DFT results

PtCo3Ni (R3m) (+1.5% uniaxial strain along [010], other dimensions held) was studied in GGA-PBEsol, where its calculated VBM–CBM gap equals 0.00 eV.
tetragonal Sr2Ca2Bi2Se (#139) was studied in HSE06, where its calculated VBM–CBM gap equals 0.88 eV.
Within TASK, rhombohedral Ga7P6Sb (#160) is found to have a calculated VBM–CBM gap of 0.60 eV.
Within v2-sregTM, trigonal TaPt2Se3Te3 (#156) is found to have a calculated VBM–CBM gap of 0.00 eV.
monoclinic CaPb3Ge2O8 (#5) (uniaxial ε_[010] = +1%, ε⊥ = 0) was studied in r²SCAN, where its calculated VBM–CBM gap equals 3.34 eV.
cubic NbRu4Al (#216) was studied in r²SCAN, where its calculated VBM–CBM gap equals 0.00 eV.
trigonal Pb5CdSe3Te3 (#156) (lattice fixed to that of Pb5ZnSe3Te3) was studied in HSE06, where its calculated VBM–CBM gap equals 0.83 eV.
Within BLYP, Pb3SnSe2Te2 (P4/mmm) (+1.5% uniaxial strain along [110], other dimensions held) is found to have a calculated VBM–CBM gap of 0.27 eV.